At the HSE06 hybrid DFT level, Rb₂AuI₄ in Pbam shows a calculated energy band gap of 0.66 eV. According to HSE06 hybrid DFT, InAsTe₃ in R3m has a calculated energy band gap of 0.41 eV. According to HSE06 hybrid DFT, LiHgCl₃ in Pnma has a calculated energy band gap of 3.90 eV. According to r2SCANh, TiSb12O20 in I23 has a calculated energy band gap of 3.42 eV. According to r2SCAN+rVV10, Mg₂GaSn in Amm2 has a calculated energy band gap of 0.00 eV. According to r2SCAN+rVV10, SrPt₃O₆ in Cmmm has a calculated energy band gap of 0.15 eV. Experiment gives Bi2O3 (P-421c) a band gap of 2.58 eV (β, tetragonal). At the r2SCAN+rVV10 level, Bi2O3 in P-421c shows a calculated energy band gap of 1.93 eV. According to r2SCAN meta-GGA, CaPr₂In₃ in P4/mmm (remark: 4f levels left out) has a calculated energy band gap of 0.00 eV.